{"compound": "HZO", "space_group": "Pc, No. 7", "system": "point defect Cu_Hf, polar orthorhombic phase, Hf and Zr in alternate (001) planes, charge -2, spin 1/2, about C1 symmetry, nucleus: O with 1 Hf at 2.11 Å, 2 Zr at 2.12 to 2.21 Å and 1 Cu at 2.19 Å, 2.19 Å from the atom with the most spin", "method": "r²SCAN on HSE06 geometries", "remark": "in a test radical the isotropic part was over 25% off the all-electron value", "isotropic part of the ¹⁷O hyperfine tensor [MHz]": -29.7, "electron–nuclear dipolar coupling constant T for ¹⁷O (A∥ = A_iso + 2T) [MHz]": -10.3}
{"compound": "α-quartz silica", "system": "C_Si-Cu_i, charge 0, spin 1/2, about C2 symmetry, nucleus: O with 2 Si at 1.61 Å, 3.14 Å from the atom with the most spin, mean of 2 alike", "method": "PBEsol on HSE06 geometries", "isotropic part of the ¹⁷O hyperfine tensor [MHz]": -1.32, "electron–nuclear dipolar coupling constant T for ¹⁷O (A∥ = A_iso + 2T) [MHz]": -0.54, "CQ(¹⁷O) [MHz]": -5.20, "net spin within the atom's Voronoi cell [electrons]": 0.004}